Computed values

When B2SbAs (Cm) is calculated with GW (G0W0 from r²SCAN), the calculated VBM–CBM gap is 1.28 eV.
We ran DFT (PBEsol) on Hf4C2GeZn (P-6m2) and found that its E_form is -0.75 eV/atom.